Computed values

Crystal; Space group; Case; Method; Remark; True stress at 15% tensile strain [GPa]; True stress at 17.5% tensile strain [GPa]; True stress at 20% tensile strain [GPa]
Mo (molybdenum); Im-3m; periodically ordered alloy containing 1 S_Mo per 16 Mo lattice sites, Mo15S (P4mm), uncharged cell, stretched in the [100] direction with all other strains free to relax; r2SCAN meta-GGA; the cell distorts with no load, and only one orientation of that was followed; 21.1; 21.0; 20.4